When CHCCH2O adsorbed on Co(0001) is calculated with rev-vdW-DF2, the shortest bond from adsorbate C to surface Co is 1.98 Å, the shortest bond from adsorbate O to surface Co is 1.99 Å, the C-H bond length within the adsorbate is 1.10 Å, the longest C-C bond length within the adsorbate is 1.51 Å and the C-O bond length within the adsorbate is 1.46 Å.